Simulation summary

Within VASP (LDA), 30 nm of Ge with 2×10¹⁹ cm⁻³ Ga on 1×10¹⁷ cm⁻³ P, after 10000 s at 550 °C is found to have a surface active concentration C_act of 2.00 10¹⁹ cm⁻³.